Computed values

With TPSSh, we obtain for Ba2PbSrTe4 (P2/m, No. 10) a computed band gap of 2.5 eV.